First-principles data

* reaction Ru(C2H5)Cp(CO)2* → RuCp(CO)2* + C2H5* on Ru(0001) precovered with 7.5 CO per nm², slab area 1.59 × 10⁻¹⁴ cm² per cell: harmonic transition-state theory on RPBE//rev-vdW-DF2 (remark: may be too fast, as any rise to the separated fragments isn't counted) log10 of the reaction probability per collision from the gas (300 °C, if the layer doesn't block it) -27.8